DFT results

HSE06 predicts that ScYRb₂Se₄ (P2/m, #10) (+1.2% uniaxial strain along [001]) has a calculated energy gap of 2.51 eV.